Calculated properties

compound	symmetry	case	theory	remark	result
aqueous conversion of [Ce(HPO4)(H2PO4)(H2O)4] (distorted pentagonal bipyramidal, doublet, ligand bound by 3 phosphoryl O, protonated at phosphoryl O ×3) to [Ce(HPO4)(H2PO4)(H2O)6] (dodecahedral, doublet, ligand bound by 2 phosphoryl O, protonated at phosphoryl O ×3)	-	balanced by liquid water; ligand, in any protonation state: phosphate	LC-ωPBE-D3(BJ)/SMD//B3LYP-D4 with no outer waters	not checked against measurements	standard Gibbs energy change at 25 °C 26.4 kJ/mol
amorphous SiBCN with 8 at.% H (Si$_{28}$B$_{24}$N$_{54}$C$_{8}$H$_{10}$ model)	-	reaction Si-N + HBr → Si-Br + H-N of one molecule with one Si-N bond, at one 1.76 Å bond picked for a low transition state, with the attacked Si bonded to 4 N, and the leaving N to 1 H and 2 Si at angles of 123° and 123° to the bond	r²SCAN on r²SCAN+rVV10 geometries	the same calculation in r2SCAN+rVV10 missed its lab check on reaction energies; the glass is a bond-switching model; this glass's gap and easiest reactions may be those of defects; the molecule splits at another bond first; the attacked bond doesn't fully break	reaction energy (from the free gas and the empty glass, negative if favourable) -0.69 eV
Si diffusion along the Σ7 (321)[-111] symmetric tilt grain boundary in bcc W	-	-	RPBE	the same calculation in r2SCAN missed its lab check	migration barrier of the pair of substitutional Si and a vacancy on W sites (along [-111]) 1.87 eV; migration barrier of the pair of substitutional Si and a vacancy on W sites (along [1-45]) 2.84 eV; migration barrier of the Si interstitial or interstitialcy (along [-111]) 0.36 eV; migration barrier of the Si interstitial or interstitialcy (along [1-45]) 3.93 eV
gaseous Ta(NtBu)H3	-	name: (tert-butylimido)trihydridotantalum	binary-encounter-Bethe (BEB) theory on G0W0 levels//ωB97X-D3(BJ)	not checked against measurements	total electron-impact ionization cross section at 70 eV 20.4 Å²; total electron-impact ionization cross section at 100 eV 19.7 Å²; total electron-impact ionization cross section at 200 eV 15.4 Å²; total electron-impact ionization cross section at 500 eV 8.92 Å²; total electron-impact ionization cross section at 1000 eV 5.39 Å²
surface reaction HCHO_ads → HCO_ads + H_ads on Mo(110) with 2.7 × 10¹⁴ cm⁻² of preadsorbed CH$_{2}$CHCH$_{2}$	-	1.12 nm² cell	optB88-vdW//rev-vdW-DF2	the same calculation in rev-vdW-DF2 missed its lab check on clean surfaces' barriers	activation barrier from the adsorbed reactant 0.51 eV; reverse activation barrier from the separately adsorbed products 1.09 eV; energy of the transition state less that on the clean surface, both relative to the gas 0.21 eV
W on Si's site near the interface of SiO2 on Si(001) (model 3)	-	1.4 Å into the amorphous SiO2 from interface 2, at a site bonded to 4 O	HSE06	one site in one model; includes a wider rearrangement of the stack; this method missed its lab check	effective correlation energy U (charge 0) 1.61 eV
orthorhombic silicon carbodiimide nitride (Si$_{2}$CN$_{4}$)	No. 41	Re$_\text{C}$	HSE06	-	distance from the Re atom to its nearest neighbour, N (charge 0) 1.71 Å; displacement of the Re atom from the lattice site (charge 0) 1.22 Å; distance from the Re atom to its nearest neighbour, N (charge -1) 1.73 Å; displacement of the Re atom from the lattice site (charge -1) 1.17 Å; distance from the Re atom to its nearest neighbour, N (charge -2) 1.74 Å; displacement of the Re atom from the lattice site (charge -2) 1.21 Å
the gas-phase dissociation SiF3(iPr-amd) → SiF3 + iPr-amd	-	iPr-amd: N,N'-diisopropylacetamidinato	B2GP-PLYP-D3(BJ)//ωB97X-D3(BJ)	not checked against measurements	bond dissociation energy at 0 K 4.84 eV